We ran HSE on manganese rhodium arsenide (MnRhAs2) (space group Pmc21) and found that its calculated bandgap energy is 0.00 eV.
We ran r2SCAN+rVV10 on C10H13Cl3CoN4 (space group Cc) and found that its Co-site V_zz is -4.34 ×10²¹ V/m², its asymmetry parameter of the electric field gradient at Co is 0.50, its modulus of the cobalt nuclear quadrupole coupling e²Qq/h is 44.0 MHz and its Co NQR frequency ν_NQR (highest line) is 9.19 MHz.
We ran HSE on rubidium cobalt manganese chloride (RbCoMnCl6) (space group P1) and found that its highest Mn on-site moment magnitude within atom-centered spheres is 3.76 μ_B and its highest Co on-site moment magnitude within atom-centered spheres is 2.67 μ_B.
When the Ba-Mg-In compound Ba5MgIn4 (space group P4/mmm) is calculated with r²SCAN, the Im ε_inter at ħω = 3 eV is 4.7 and the Im ε_inter at ħω = 5 eV is 3.0.